Simulation summary

Within r²SCAN, the hcp-Ru(0001)/B1-TiC(001)/hcp-Ru(0001) trilayer with a spacer 4 atomic planes thick (layers named in order from the bottom, domain matching 15:10:15 in surface cells, strain within 1.8%, close-packed rows offset in azimuth by 4° then 4° relative to the preceding layer) (remark: an idealized interface) is found to have a d between underlying ruthenium and TiC of 2.09 Å, a shortest Ru-C contact at the bottom TiC-on-Ru interface of 2.05 Å and a shortest Ru-Ti contact at the bottom TiC-on-Ru interface of 2.46 Å.
Within ωB97X-D3(BJ), gaseous InMe(Me-amd)⁺ (singlet, cation of: (N,N'-dimethylacetamidinato)(methyl)indium) is found to have an In(center)–C(ligand) distance of 2.088 Å, an In(center)–N(ligand) distance of 2.112 Å, a bond angle ∠(C–In–N) of 148 degrees and a nitrogen–indium–nitrogen angle of 63 degrees.
Within scalar-relativistic MP2, a pair of neutral H and F atoms in vacuum (lowest electronic state found, head-on collision, vs. center-of-mass energy) (remark: not checked against measurements) is found to have a closest-approach distance at 1000 eV of 0.0823 Å.
The point defect Cl(C) in zinc-blende SiC (charge +1, defect conc. 1E20 cm-3, w/o free-carrier scattering) was studied in r2SCAN + T-matrix and Boltzmann transport (remark: this method missed its lab check on dopants that give free carriers; the defect's scattering is probably a little low), where its average rate of phonon scattering by defects at 2 THz from bond-stiffness changes alone equals 0.21 ns⁻¹, its average rate of phonon scattering by defects at 3 THz from bond-stiffness changes alone equals 1.5 ns⁻¹, its average rate of phonon scattering by defects at 4 THz from bond-stiffness changes alone equals 9.2 ns⁻¹, its average rate of phonon scattering by defects at 6 THz from bond-stiffness changes alone equals 310 ns⁻¹, its average rate of phonon scattering by defects at 8 THz from bond-stiffness changes alone equals 90 ns⁻¹ and its average rate of phonon scattering by defects at 12 THz from bond-stiffness changes alone equals 110 ns⁻¹.
Within r2SCAN+rVV10, an unsupported (001) nanosheet comprising 6 cationic layers of orthorhombic Pca21-ZrO2 (polar axis c, with 2 × (OH⁻ added on the positive face and H⁺ added on the negative face) per 27 Å² cell, faces named by its polarization as cut) (remark: not checked against measurements; the film left that phase as it relaxed, and what it became depends on the search) is found to have a layer-averaged cation Bader charge (cation layer 1, numbered from the positive face of the polarisation) of 2.65 e, a layer-averaged cation Bader charge (cation layer 2, numbered from the positive face of the polarisation) of 2.67 e, a layer-averaged cation Bader charge (cation layer 3, numbered from the positive face of the polarisation) of 2.67 e, a layer-averaged cation Bader charge (cation layer 4, numbered from the positive face of the polarisation) of 2.67 e, a layer-averaged cation Bader charge (cation layer 5, numbered from the positive face of the polarisation) of 2.67 e and a layer-averaged cation Bader charge (cation layer 6, numbered from the positive face of the polarisation) of 2.65 e.
The reaction O-H* + (O)2MoCl3* → (O)3MoCl2* + HCl (later ligand exchange; following O-H* + MoCl5 → O-MoCl4* + HCl and then O-H* + O-MoCl4* → (O)2MoCl3* + HCl; the grafted Mo is bonded to two O of the surface) on amorphous SiO2 with 4.1 OH per nm² (1.45 nm² cell) was studied in HSE06-D3(BJ)//r2SCAN+rVV10 with a CCSD(T) cluster correction (remark: r2SCAN+rVV10 missed its lab check on barriers; one patch of a glass that a learned potential made), where its reaction barrier equals 0.97 eV, its reverse activation barrier measured from the adsorbed final state equals 0.10 eV and its overall barrier height, largest energy difference between any state and a later, higher one, counting desorption equals 0.97 eV.
A Zn atom (bonded to 4 O; 3.91 Å from the defect) at an O vacancy holding one H (charge -1; as H on metal; the missing O was bonded to 3 In and 1 Ga; nearest metals Ga at 1.6 Å, In at 2.2 Å, In at 2.4 Å, In at 2.5 Å and Ga at 3.4 Å) in a-InGaZnO (In:Ga:Zn = 2:1:2) was studied in r²SCAN (remark: not checked against measurements; a learned potential made the glass; it may ionize in a larger cell; metals trap two of the electrons, and in HSE06 such forms are almost never as stable as charge +1; includes a lasting rearrangement of the glass; without the cell's charged background, about 0.2 eV higher per unit of positive charge; with the core hole its sign may differ), where its Zn 1s BE shift (initial state only) vs. mean Zn BE of the defect-free film equals -0.33 eV and its change in the atom's initial-state Zn 1s binding energy on introducing the defect equals -0.35 eV.
An O atom (bonded to 4 In at 2.12 to 2.42 Å) in amorphous-phase In2O3 (pristine, quenched model 3) was studied in LAK on r2SCAN geometries (remark: such values missed their lab check; a learned potential made the glass; the sign means little, as η is near 1), where its ¹⁷O quadrupolar coupling constant C_Q equals 2.05 MHz.
Within r2SCAN-D4/SMD//B3LYP-D4 with no outer waters, the aqueous ligand substitution [SbF3(H2O)2] + F⁻ → [SbF4(H2O)]⁻ + H2O (remark: the same calculation in ωB97M-V/SMD missed its lab check; the method's mean absolute error on like measurements is 8.8 log units) is found to have a decadic logarithm of the complexation constant at 25 °C of 14.5.
the reaction Ru(C6H6)(chd)(g) + SiH3CH3(g) → RuSi(s) + 13/6 C6H6(g) + 7/2 H2(g) (chd: 1,3-cyclohexadiene) was studied in ωB97M(2) with measured sublimation enthalpies and rev-vdW-DF2's formation energy of the solid (remark: the same calculation in ωB97M-V missed its lab check), where its reaction enthalpy at 298 K equals -1.09 eV.
the reactant complex of the gas-phase reaction Si(CH3)2(N(CH3)2)2 + Si(OH)(CH3)(OSiH3)2 → Si(CH3)(OSiH3)2(OSi(CH3)2(N(CH3)2)) + HN(CH3)2 (singlet; second reactant: a molecular model of a silanol beside a methyl; surface modeled: a low-k organosilicate) was studied in ωB97M-V//ωB97X-D3(BJ) (remark: not checked against measurements), where its enthalpy at 298 K with respect to the infinitely separated reactants equals -48.2 kJ mol⁻¹.
A Ga(Si)-V(Si) pair in c-Si (total magnetization (μB): 1 for q = 0, 2 for q = -1) was studied in r2SCAN + one-dimensional multiphonon theory with HSE06 coupling (remark: the spin is unsure; the carrier changes its orbital on the way; such values missed their lab check badly, and real capture can be far faster), where its σn(T = 300 K) for direct multiphonon capture of an electron at a defect of charge 0 equals 5.5e-16 cm².
Within r2SCAN with spin–orbit coupling, La4Al5Br2 (Cmmm) (r2SCAN structure, axes c < a < b) is found to have a ⟨vF⟩ of 3.29 ×10⁵ m/s.
Within ωB97M-V/SMD//B3LYP-D4, the first intermediate in the aqueous cleavage of the Sn-O bond of Sn(OH)3-OGa(OH)2(H2O) (a cluster model of an oxide of In, Ga, Zn or Sn, such as IGZO or ITO) by HCl (3 further explicit waters, etchant at 1 mol/L, its parts already together, a path on which the metal first binds the new group; at this point: with the bond whole and a new group other than water on the metal) is found to have a Sn(central)–O(leaving) Wiberg index of 0.60, an intrinsic atomic orbital (IAO) charge on the Sn center of 1.83 e, a q_IAO(leaving O) of -1.00 e and a new-bond Sn–Cl Wiberg index of 0.64.
Within ωB97M-V//r2SCAN+rVV10, H2O adsorbed on amorphous Al2O3 with 7.2 F per nm² (molecular adsorption, coverage 0.90 nm⁻²) (remark: not checked against measurements; one small patch, and a learned potential made the glass; the surface is metastable, as it has a lower form; a bond of the surface opens) is found to have a binding energy to the surface (negative if bound) of -1.35 eV.
Within optB88-vdW//rev-vdW-DF2, the reaction Co(iPr-dad)2(g) + Al(CH3CH(CH2)CH3)3(g) → CoAl(s) + 8 CH3CCH(g) + 4 HCN(g) + 23/2 H2(g) (iPr-dad: 1,4-diisopropyl-1,4-diazabutadiene) (remark: this method missed its lab check, putting depositions too far uphill) is found to have an electronic reaction energy ΔEr of 26.11 eV, a Gibbs reaction energy at 200 °C, all gases at 1 bar each of 7.35 eV, a Gibbs reaction energy at 300 °C, all gases at 1 bar each of 4.15 eV and a Gibbs reaction energy at 400 °C, all gases at 1 bar each of 0.94 eV.
the gas-phase ligand exchange Ga(CH3)3 + SiH2Cl2 → Ga(CH3)2Cl + SiH2ClCH3 was studied in PW6B95-D3(BJ)//ωB97X-D3(BJ) (remark: not checked against measurements), where its enthalpy change of the reaction at 298 K equals -65.9 kJ mol⁻¹.
Within r2SCAN+rVV10, the reaction Si-CH3 + NH3 → Si-NH2 + CH4 of one molecule with one Si-CH3 bond in organosilicate glass (SiCOH) with CH3/Si = 1/3 (Si30C10O55H30 model) (product state for one representative 1.83 Å Si–C bond, attacked Si initially coordinated by 3 O and 1 C, leaving C by 3 H and 1 Si at 109°, 111° and 112° to that bond) (remark: the glass is a bond-switching model) is found to have a Bader charge on Si at the site of attack of 3.23 e and a Bader charge on the N atom of the molecule of -1.62 e.
Within transition-state theory on optB88-vdW//r2SCAN+rVV10, the reaction [C4H9N]H* + HfCl4 → [C4H9N]HfCl3* + HCl at a full inhibitor layer of butylamine (bound by BuNH2 → C4H10N* + ½ H2; 6.1 per nm²), less one molecule per cell, on bare W(110) (1.48 nm² cell, gas at 10 Pa) (remark: not checked against measurements; from a constrained structure, not a true saddle; the top may be a constrained point on the way into the layer; with estimated vibrations) is found to have a kB T² d ln k/dT for the reaction from the adsorbed state at 250 °C of 2.25 eV, a lg(k/s⁻¹) for the reaction starting from the adsorbed state, 250 °C of -9.5 and a log10 of the reaction probability at 250 °C of -23.8.
the reaction CH3N* → CH2N* + H* on Si-terminated HfSi(210) (axes b < c < a) was studied in harmonic transition-state theory on r2SCAN+rVV10//rev-vdW-DF2 (remark: the same calculation in rev-vdW-DF2 missed its lab check on barriers), where its log10(kf/s⁻¹) at 200 °C equals 3.5, its log10(kf/s⁻¹) at 300 °C equals 5.0, its log10(kf/s⁻¹) at 400 °C equals 6.2 and its common logarithm of the rate constant of the back reaction in s⁻¹ per site, at 300 °C and unit coverages equals 9.8.
An O atom (bonded to 3 In and 1 Zn; 2.91 Å from the defect) at an O vacancy holding two H (charge 0; as two H on metals; the missing O was bonded to 1 In and 3 Zn; nearest metals Zn at 1.9 Å, Zn at 2.1 Å, Zn at 2.2 Å, In at 2.3 Å and Zn at 3.0 Å) in amorphous In-Zn-O with In:Zn = 1:3 was studied in LAK on r2SCAN geometries (remark: such values missed their lab check; a learned potential made the glass), where its ¹⁷O quadrupolar coupling constant C_Q equals -1.76 MHz.
Within r2SCAN-D4//ωB97X-D3(BJ), the gas-phase dissociative electron attachment e⁻ + GeH2(iPr) → GeH2⁻ + iPr (remark: not checked against measurements) is found to have a thermodynamic energy threshold E_thr at 0 K of 0.56 eV.
The reaction O-[C3H9Si]* + HfCl4 → O-HfCl3* + [C3H9Si]Cl at a full inhibitor layer of (dimethylamino)trimethylsilane (bound by SiMe3(NMe2) + H* → SiC3H9* + C2H7N; 3.4 per nm²), less one molecule per cell, on a-TiO2 with a surface OH coverage of 4.1 per nm² (supercell area of 1.46 nm²) was studied in r2SCAN+rVV10 (remark: not checked against measurements; one patch of a glass that a learned potential made), where its TS energy relative to separated reactants equals -0.05 eV, its activation energy Ea referenced to the adsorbed state equals 1.76 eV, its reaction energy to the adsorbed products, relative to the separated reactants equals -0.90 eV and its reaction energy between isolated reactants and isolated products equals 0.12 eV.
Within rev-vdW-DF2, HCN* -> CH* + N* on IrSi(011) with Si termination, in the b < a < c setting (remark: this method missed its lab check; a much lower path may exist) is found to have a forward activation barrier from the adsorbed reactant of 2.30 eV and a transition-state level on the energy profile, with the gas-phase reactant as zero of 1.01 eV.
Within BEEF-vdW on rev-vdW-DF2 geometries, an ordered monolayer of the carboxylic acid C5H10O2 (R-COOH → RCOO* + ½ H2, R = butyl) on clean silver (111) surface (remark: not checked against measurements; a small difference, which magnifies errors) is found to have a differential reaction energy per molecule from 3.97 to 4.63 molecules/nm² (negative = favorable) of 0.4 eV and a differential reaction energy per molecule from 4.63 to 5.56 molecules/nm² (negative = favorable) of 0.0 eV.
Within ωB97M-V//ωB97X-D3(BJ), the gas-phase dissociative electron attachment e⁻ + In(OEt) → In⁻ + OEt (remark: not checked against measurements; an atom's spin-orbit lowering may be too small; a structure keeps a stray imaginary mode) is found to have a thermodynamic energy threshold E_thr at 0 K of 3.09 eV.
a shorted capacitor of wurtzite AlN (0001) between Mo(110) electrodes (10 cation planes thick, bcc Mo strained to fit the film, abrupt single-domain model) was studied in r2SCAN+rVV10 (remark: the same calculation in HSE06 missed its lab check), where its conduction-band offset from the electrode Fermi level (P away from the interface) equals 2.28 eV, its Schottky barrier for electrons ΦBn (P toward the contact) equals 2.92 eV, its p-type SBH (polarization away from the interface) equals 2.67 eV and its depth of the valence-band maximum below the electrode Fermi level (P toward the interface) equals 2.02 eV.
NiAs-type IrSb (r2SCAN-relaxed structure) was studied in HSE06 + Boltzmann transport with a constant mean free path (remark: not checked against measurements; the lattice has imaginary phonons at 295 K in one or more functionals), where its orbital magnetoresistance with the field perpendicular to the current (three-axis average, field × mean free path = 100 T nm) equals 0.60 %, its orbital magnetoresistance with the field perpendicular to the current (three-axis average, field × mean free path = 1000 T nm) equals 19 %, its longitudinal orbital magnetoresistance Δρ/ρ at Bℓ = 100 T nm, averaged over three axes equals 0.15 % and its longitudinal orbital magnetoresistance Δρ/ρ at Bℓ = 1000 T nm, averaged over three axes equals 4.8 %.
An O vacancy (charge +1; the missing O was bonded to 3 In; nearest metals In at 2.0 Å, In at 2.1 Å, In at 2.5 Å, Ga at 3.4 Å and In at 3.4 Å) in amorphous In-Ga-O with In:Ga = 1:1 was studied in r²SCAN (remark: not checked against measurements; a learned potential made the glass; this form is never the stable one in HSE06), where its square root of the second central moment of the full EPR spectrum due to In, Ga and H hyperfine interactions equals 410.1 mT, its root-mean-square width of the entire electron spin resonance spectrum arising from indium, gallium and hydrogen hyperfine interactions (neglecting the nucleus that broadens it most) equals 53.6 mT and its spin-density participation ratio normalised to a cell of about 180 atoms equals 0.038.
Within HSE06 ΔSCF on r2SCAN+rVV10 geometries, a B atom (in BCl2; bonded to 2 Cl, and to O of the surface) of reacted BCl3 (split into BCl2 (on O and Zn) and Cl (on Ga)) on bare amorphous InGaZnO4 (coverage 0.86 per nm²) (remark: its lab check passed, but had no case like this; one small patch, and a learned potential made the glass; other products may be lower) is found to have a B 1s core-level binding energy (CLBE, from the surface's pre-adsorption vacuum level, aligned to one measured peak) of 198.98 eV.
Within optB88-vdW//r2SCAN+rVV10, the reaction N-H* + Ru(tmm)(CO)3 → N-Ru(CO)3(tmm·H)* (Ru(tmm)(CO)3 = tricarbonyl(trimethylenemethane)ruthenium) at a full inhibitor layer of benzotriazole (bound by benzotriazole + NH2* → C6H4N3* + NH3; 3.4 per nm²), less one molecule per cell, on amorphous Si3N4 with 4.3 NH2 and 4.3 NH per nm² (1.16 nm² cell) (remark: not checked against measurements; its edge-sharing tetrahedra may be unusually reactive; one patch of a glass that a learned potential made; the slab has a lower form) is found to have a reaction energy to the adsorbed products, relative to the separated reactants of 0.21 eV.
FeF2⁺ → FeF⁺ + F (gas phase) was studied in ωB97M-V//ωB97X-D3(BJ) (remark: not checked against measurements), where its reaction energy for dissociation at 0 K equals 2.92 eV.